[ωB97M-V/SMD//B3LYP-D4] Si(CH2CH2CF3)(OH)2–OSiH3 in aqueous solution, reactant state, dash marks the bond to be attacked: Wiberg bond order between the central Si and the leaving O = 0.73, IAO net charge q(Si) of the central atom = 1.87 e, net atomic charge of the leaving O from IAO population analysis = -1.02 e, highest occupied orbital eigenvalue εH = -10.877 eV, LUMO energy (may be a diffuse state) = 0.720 eV
[ωB97M-V/SMD//B3LYP-D4] the first transition state in the aqueous cleavage of the Si-O bond of Si(OH)2F-OSi(OH)3 (a cluster model of SiO2) by OH⁻, 4 further explicit waters, etchant at 1 mol/L, associative path; at this point: Si-O forms and H transfer: Wiberg bond order between the central Si and the leaving O = 0.67, IAO net charge q(Si) of the central atom = 1.92 e, net atomic charge of the leaving O from IAO population analysis = -1.03 e, WBI(Si–O, forming) = 0.41
[ωB97M-V/SMD//B3LYP-D4] second intermediate in the aqueous cleavage of the Si-O bond of Si(OH)-O at a corner of the prism Si6O9, on the edge between its two triangles, whose other corners bear H (a cluster model of SiO2) by water, 3 further explicit waters, in pure water, associative path; at this point: adduct: Wiberg bond order between the central Si and the leaving O = 0.62, IAO net charge q(Si) of the central atom = 1.86 e, net atomic charge of the leaving O from IAO population analysis = -1.01 e
[ωB97M-V/SMD//B3LYP-D4] first transition state in the aqueous cleavage of the Si-O bond of Si(CH3)3-OSiH3 (a cluster model of a low-k organosilicate) by OH⁻, 3 further explicit waters, etchant at 1 mol/L, associative path; at this point: Si-O forms: Wiberg bond order between the central Si and the leaving O = 0.58, IAO net charge q(Si) of the central atom = 1.53 e, net atomic charge of the leaving O from IAO population analysis = -1.03 e, WBI(Si–O, forming) = 0.18
[ωB97M-V/SMD//B3LYP-D4] the first intermediate in the aqueous cleavage of the Si-O bond of Si(OH)F2-OSi(OH)3 (a cluster model of SiO2) by HF2⁻, 3 further explicit waters, etchant at 1 mol/L, associative path; at this point: adduct: Wiberg bond order between the central Si and the leaving O = 0.68, IAO net charge q(Si) of the central atom = 2.00 e, net atomic charge of the leaving O from IAO population analysis = -1.03 e
[ωB97M-V/SMD//B3LYP-D4] the first intermediate in the aqueous cleavage of the Si-O bond of Si(OH)2F-OSi(OH)3 (a cluster model of SiO2) by water (helped by acetic acid), 3 further explicit waters, etchant at 1 mol/L, associative path; at this point: adduct: Wiberg bond order between the central Si and the leaving O = 0.69, IAO net charge q(Si) of the central atom = 1.94 e, net atomic charge of the leaving O from IAO population analysis = -1.03 e
[ωB97M-V/SMD//B3LYP-D4] second transition state in the aqueous cleavage of the Si-O bond of SiF3-OB(OH)2 (a cluster model of borosilicate glass) by OH⁻, 3 further explicit waters, etchant at 1 mol/L, associative path; at this point: Si-O forms: Wiberg bond order between the central Si and the leaving O = 0.62, IAO net charge q(Si) of the central atom = 2.00 e, net atomic charge of the leaving O from IAO population analysis = -0.89 e, WBI(Si–O, forming) = 0.05
[ωB97M-V/SMD//B3LYP-D4] third intermediate in the aqueous cleavage of the Si-O bond of SiF3-OB(OH)2 (a cluster model of borosilicate glass) by water (helped by H3PO4), 3 further explicit waters, etchant at 1 mol/L, associative path; at this point: adduct: Wiberg bond order between the central Si and the leaving O = 0.35, IAO net charge q(Si) of the central atom = 2.04 e, net atomic charge of the leaving O from IAO population analysis = -0.71 e
[ωB97M-V/SMD//B3LYP-D4] fourth transition state in the aqueous cleavage of the Si-O bond of Si-OH at a corner of the cage Si4O6, whose other corners bear H (a cluster model of SiO2) by HF, 3 further explicit waters, etchant at 1 mol/L, associative path; at this point: Si-O breaks and H transfer: Wiberg bond order between the central Si and the leaving O = 0.04, IAO net charge q(Si) of the central atom = 1.91 e, net atomic charge of the leaving O from IAO population analysis = -0.76 e
[ωB97M-V/SMD//B3LYP-D4] intermediate in the aqueous cleavage of the Si-O bond of Si(NH2)3-OSiH3 (a cluster model of silicon oxynitride) by OH⁻, 3 further explicit waters, etchant at 1 mol/L, associative path; at this point: adduct: Wiberg bond order between the central Si and the leaving O = 0.50, IAO net charge q(Si) of the central atom = 1.73 e, net atomic charge of the leaving O from IAO population analysis = -1.04 e
[ωB97M-V/SMD//B3LYP-D4] second transition state in the aqueous cleavage of the Si-O bond of Si(OCH3)2(CH2OC(O)(C(CH3)(=CH2)))-OCH3 by OH⁻, 3 further explicit waters, etchant at 1 mol/L, associative path; at this point: Si-O breaks and 2 H transfers: Wiberg bond order between the central Si and the leaving O = 0.15, IAO net charge q(Si) of the central atom = 1.76 e, net atomic charge of the leaving O from IAO population analysis = -0.71 e
[ωB97M-V/SMD//B3LYP-D4] first intermediate in the aqueous cleavage of the Si-O bond of Si(OH)3-OAl(OH)3⁻ (a cluster model of a silicate of Al) by acid hydrolysis with H3O⁺, 3 further explicit waters, etchant at 1 mol/L, associative path; at this point: adduct: Wiberg bond order between the central Si and the leaving O = 0.51, IAO net charge q(Si) of the central atom = 1.89 e, net atomic charge of the leaving O from IAO population analysis = -0.88 e
[ωB97M-V/SMD//B3LYP-D4] third intermediate in the aqueous cleavage of the Si-O bond of SiF3-OAs(OH)2 (a cluster model of arsenic-doped oxide) by OH⁻, 3 further explicit waters, etchant at 1 mol/L, associative path; at this point: adduct: Wiberg bond order between the central Si and the leaving O = 0.33, IAO net charge q(Si) of the central atom = 1.93 e, net atomic charge of the leaving O from IAO population analysis = -0.78 e
[ωB97M-V/SMD//B3LYP-D4] transition state 1 of the Si(OH)3-OSi(OH)F2 + OH⁻ reaction in water (Si–O scission, cluster model of SiO2), 3 further explicit waters, etchant at 1 mol/L, associative path; at this point: Si-O forms and 2 H transfers: Wiberg bond order between the central Si and the leaving O = 0.63, IAO net charge q(Si) of the central atom = 1.88 e, net atomic charge of the leaving O from IAO population analysis = -1.03 e, WBI(Si–O, forming) = 0.47
[ωB97M-V/SMD//B3LYP-D4] second intermediate in the aqueous cleavage of the Si-O bond of Si(OH)F2-OSiH3 (a cluster model of SiO2) by HF2⁻ with NH4⁺, 3 further explicit waters, etchant at 1 mol/L, its parts already together, associative path; at this point: adduct: Wiberg bond order between the central Si and the leaving O = 0.55, IAO net charge q(Si) of the central atom = 1.97 e, net atomic charge of the leaving O from IAO population analysis = -1.02 e
[ωB97M-V/SMD//B3LYP-D4] third transition state in the aqueous cleavage of the Si-O bond of Si(NHSiH3)2(OH)-OSiH3 (a cluster model of silicon oxynitride) by water (helped by H3PO4), 3 further explicit waters, etchant at 1 mol/L, associative path; at this point: H transfer: Wiberg bond order between the central Si and the leaving O = 0.44, IAO net charge q(Si) of the central atom = 1.80 e, net atomic charge of the leaving O from IAO population analysis = -0.90 e
[ωB97M-V/SMD//B3LYP-D4] the first intermediate in the aqueous cleavage of the Si-O bond of Si(OH)F2-OSiH3 (a cluster model of SiO2) by acid hydrolysis with H3O⁺, 3 further explicit waters, etchant at 1 mol/L, associative path; at this point: adduct: Wiberg bond order between the central Si and the leaving O = 0.71, IAO net charge q(Si) of the central atom = 2.00 e, net atomic charge of the leaving O from IAO population analysis = -1.03 e
[ωB97M-V/SMD//B3LYP-D4] first transition state in the aqueous cleavage of the Si-O bond of Si(OH)2F-OSiH3 (a cluster model of SiO2) by HF2⁻ with NH4⁺, 3 further explicit waters, etchant at 1 mol/L, its parts already together, associative path; at this point: Si-F forms and H transfer: Wiberg bond order between the central Si and the leaving O = 0.73, IAO net charge q(Si) of the central atom = 1.96 e, net atomic charge of the leaving O from IAO population analysis = -1.02 e, WBI(Si–F, forming) = 0.21
[ωB97M-V/SMD//B3LYP-D4] second transition state in the aqueous cleavage of the Si-O bond of Si(OSiH3)3-OH (a cluster model of SiO2) by NH2OH (by its O), 3 further explicit waters, etchant at 1 mol/L, associative path; at this point: H transfer: Wiberg bond order between the central Si and the leaving O = 0.50, IAO net charge q(Si) of the central atom = 1.85 e, net atomic charge of the leaving O from IAO population analysis = -0.81 e
[ωB97M-V/SMD//B3LYP-D4] the first transition state in the aqueous cleavage of the Si-O bond of Si(OH)3-OPO(OH)2 (a cluster model of phosphosilicate glass) by OH⁻, 3 further explicit waters, etchant at 1 mol/L, associative path; at this point: Si-O forms and H transfer: Wiberg bond order between the central Si and the leaving O = 0.59, IAO net charge q(Si) of the central atom = 1.88 e, net atomic charge of the leaving O from IAO population analysis = -0.99 e, WBI(Si–O, forming) = 0.46
[ωB97M-V/SMD//B3LYP-D4] third intermediate in the aqueous cleavage of the Si-O bond of Si(OH)F2-OSiH3 (a cluster model of SiO2) by water (helped by H2PO4⁻), 3 further explicit waters, etchant at 1 mol/L, associative path; at this point: adduct: Wiberg bond order between the central Si and the leaving O = 0.33, IAO net charge q(Si) of the central atom = 1.97 e, net atomic charge of the leaving O from IAO population analysis = -0.86 e
[ωB97M-V/SMD//B3LYP-D4] second intermediate in the aqueous cleavage of the Si-O bond of SiF3-OSiH3 (a cluster model of SiO2) by water (helped by HF), 3 further explicit waters, etchant at 1 mol/L, associative path; at this point: adduct: Wiberg bond order between the central Si and the leaving O = 0.65, IAO net charge q(Si) of the central atom = 2.01 e, net atomic charge of the leaving O from IAO population analysis = -1.00 e
[ωB97M-V/SMD//B3LYP-D4] third transition state in the aqueous cleavage of the Si-O bond of SiH2(OH)-OSiH3 (a cluster model of hydrogen silsesquioxane) by HF with H3O⁺, 3 further explicit waters, etchant at 1 mol/L, its parts already together, associative path; at this point: H transfer: Wiberg bond order between the central Si and the leaving O = 0.44, IAO net charge q(Si) of the central atom = 1.41 e, net atomic charge of the leaving O from IAO population analysis = -0.95 e
[ωB97M-V/SMD//B3LYP-D4] transition state in the aqueous cleavage of the Si-O bond of Si(OSiH3)(CH3)2-OSiH3 (a cluster model of a low-k organosilicate) by F⁻, 3 further explicit waters, etchant at 1 mol/L, direct path with no adduct; at this point: Si-F forms and Si-O breaks: Wiberg bond order between the central Si and the leaving O = 0.09, IAO net charge q(Si) of the central atom = 1.73 e, net atomic charge of the leaving O from IAO population analysis = -1.20 e, WBI(Si–F, forming) = 0.53
[ωB97M-V/SMD//B3LYP-D4] third intermediate in the aqueous cleavage of the Si-O bond of Si(OH)F2-OSiH3 (a cluster model of SiO2) by HF2⁻, 2 further explicit waters, etchant at 1 mol/L, associative path; at this point: adduct: Wiberg bond order between the central Si and the leaving O = 0.34, IAO net charge q(Si) of the central atom = 1.98 e, net atomic charge of the leaving O from IAO population analysis = -0.84 e
[ωB97M-V/SMD//B3LYP-D4] third transition state in the aqueous cleavage of the Si-O bond of SiF3-OSO2OH (a cluster model of SiO2 in sulfuric acid) by water, 3 further explicit waters, in pure water, associative path; at this point: Si-O breaks: Wiberg bond order between the central Si and the leaving O = 0.26, IAO net charge q(Si) of the central atom = 2.05 e, net atomic charge of the leaving O from IAO population analysis = -0.96 e
[ωB97M-V/SMD//B3LYP-D4] second intermediate in the aqueous cleavage of the Si-O bond of Si(OH)3-OAs(OH)2 (a cluster model of arsenic-doped oxide) by HF2⁻, 3 further explicit waters, etchant at 1 mol/L, associative path; at this point: adduct: Wiberg bond order between the central Si and the leaving O = 0.37, IAO net charge q(Si) of the central atom = 1.90 e, net atomic charge of the leaving O from IAO population analysis = -0.79 e, Si–F Wiberg index for the newly created bond = 0.51
[ωB97M-V/SMD//B3LYP-D4] second transition state in the aqueous cleavage of the Si-O bond of Si(NHSiH3)(OSiH3)(OH)-OSiH3 (a cluster model of silicon oxynitride) by H3PO4, 3 further explicit waters, etchant at 1 mol/L, associative path; at this point: 2 H transfers: Wiberg bond order between the central Si and the leaving O = 0.44, IAO net charge q(Si) of the central atom = 1.86 e, net atomic charge of the leaving O from IAO population analysis = -0.88 e
[ωB97M-V/SMD//B3LYP-D4] second intermediate in the aqueous cleavage of the Si-O bond of Si(NH2)3-OSiH3 (a cluster model of silicon oxynitride) by H3PO4, 3 further explicit waters, etchant at 1 mol/L, associative path; at this point: adduct: Wiberg bond order between the central Si and the leaving O = 0.38, IAO net charge q(Si) of the central atom = 1.76 e, net atomic charge of the leaving O from IAO population analysis = -0.85 e
[ωB97M-V/SMD//B3LYP-D4] second intermediate in the aqueous cleavage of the Si-O bond of SiF3-OSiF3 (a cluster model of SiO2) by F⁻, 3 further explicit waters, etchant at 1 mol/L, associative path; at this point: adduct: Wiberg bond order between the central Si and the leaving O = 0.52, IAO net charge q(Si) of the central atom = 1.99 e, net atomic charge of the leaving O from IAO population analysis = -1.04 e
[ωB97M-V/SMD//B3LYP-D4] the first transition state in the aqueous cleavage of the Si-O bond of Si-OH at a corner of the cube Si8O12, whose other corners bear H (a cluster model of SiO2) by HF with H3O⁺, 3 further explicit waters, etchant at 1 mol/L, its parts already together, associative path; at this point: Si-F forms and 2 H transfers: Wiberg bond order between the central Si and the leaving O = 0.70, IAO net charge q(Si) of the central atom = 1.92 e, net atomic charge of the leaving O from IAO population analysis = -0.84 e, WBI(Si–F, forming) = 0.26
[ωB97M-V/SMD//B3LYP-D4] second transition state in the aqueous cleavage of the Si-O bond of Si(C2H5)(OH)2-OSiH3 (a cluster model of a low-k film or a silane's monolayer) by acid hydrolysis with H3O⁺, 3 further explicit waters, etchant at 1 mol/L, associative path; at this point: Si-O breaks and H transfer: Wiberg bond order between the central Si and the leaving O = 0.26, IAO net charge q(Si) of the central atom = 1.79 e, net atomic charge of the leaving O from IAO population analysis = -0.85 e